Task: estimate the r²SCAN result for Au7BiBa4F32 (P1, #1).
Answer: density 6.21 g/cm³, energy above competing phases 19 meV/atom and cohesive energy 3.63 eV/atom